Computed values

Calculations on a (11-20)-oriented surface of rhombohedral ordered Sn₀.₂Ge₀.₈Se₀.₂Te₀.₈ in No. 160 (thickness t = 4.2 Å) with LDA (remark: doubtful: it includes the strain energy of another functional's geometry) yield a surface formation energy of 0.40 J m⁻².